DFT results

With r²SCAN+DMFT at 600 K with a fixed double counting, paramagnetic, we obtain for intermetallic Hf2NiAl8 (P4/mmm, tetragonal) a DMFT-calculated electronic gap of the paramagnet of 0.0 eV, a m*/m_band (DMFT) of 1.01, a Sommerfeld constant per formula unit calculated within DMFT of 10.3 mJ/(mol K²), a largest DMFT instantaneous local moment m_inst along the spin quantisation axis of 0.90 μB and a largest long-lived local moment along one axis in paramagnetic DMFT of 0.03 μB.

Calculations on the iron beryllium boride FeBeB (Pnma, orthorhombic) (double counting: fixed, bands: pbesol, kelvin: 600) with PBEsol+DMFT at 600 K with a fixed double counting, paramagnetic yield a DMFT-calculated electronic gap of the paramagnet of 0.0 eV, a m*/m_band (DMFT) of 2.06, a Sommerfeld constant per formula unit calculated within DMFT of 11.7 mJ/(mol K²), a long-time local moment from DMFT of 0.48 μB and a largest DMFT instantaneous local moment m_inst along the spin quantisation axis of 1.72 μB.

With PBEsol+DMFT at 600 K with a fixed double counting, paramagnetic, we obtain for the manganese aluminum boride Mn5Al2B2 (Cmce, orthorhombic) a DMFT-calculated electronic gap of the paramagnet of 0.0 eV, a largest DMFT instantaneous local moment m_inst along the spin quantisation axis of 2.44 μB and a largest long-lived local moment along one axis in paramagnetic DMFT of 1.60 μB.

Calculations on Cr6Ni16Si7 (Fm-3m) with PBEsol+DMFT at 600 K with a fixed double counting, paramagnetic yield a DMFT-calculated electronic gap of the paramagnet of 0.0 eV, a largest DMFT instantaneous local moment m_inst along the spin quantisation axis of 4.13 μB and a largest long-lived local moment along one axis in paramagnetic DMFT of 3.98 μB.

With r²SCAN+DMFT at 600 K with a fixed double counting, paramagnetic, we obtain for intermetallic ReCo2 (Fd-3m, cubic) (double counting: fixed, bands: r2scan, kelvin: 600) a DMFT-calculated electronic gap of the paramagnet of 0.0 eV, a m*/m_band (DMFT) of 1.42, a Sommerfeld constant per formula unit calculated within DMFT of 17.5 mJ/(mol K²), a long-time local moment from DMFT of 0.31 μB and an equal-time local moment from DMFT of 1.472 μB.

Calculations on the iron cobalt boride Fe3CoB4 (Pm, monoclinic) with r²SCAN+DMFT at 600 K with a fixed double counting, paramagnetic yield a DMFT-calculated electronic gap of the paramagnet of 0.0 eV, an equal-time local moment from DMFT of 1.86 μB and a long-time local moment from DMFT of 0.79 μB.

Calculations on intermetallic Ni3InSn2 (P6/mmm, hexagonal) (u: 4.5, double counting: fixed, bands: pbesol, kelvin: 600) with PBEsol+DMFT at 600 K with U = 4.5 eV and a fixed double counting, paramagnetic yield a DMFT-calculated electronic gap of the paramagnet of 0.0 eV, a m*/m_band (DMFT) of 1.08, a Sommerfeld constant per formula unit calculated within DMFT of 4.5 mJ/(mol K²), a largest long-lived local moment along one axis in paramagnetic DMFT of 0.04 μB and a largest DMFT instantaneous local moment m_inst along the spin quantisation axis of 0.95 μB.

With PBEsol+DMFT at 600 K with a fixed double counting, paramagnetic, we obtain for intermetallic Mn6Fe7 (R-3m, rhombohedral) a DMFT-calculated electronic gap of the paramagnet of 0.0 eV, a largest DMFT instantaneous local moment m_inst along the spin quantisation axis of 3.74 μB and a long-time local moment from DMFT of 3.58 μB.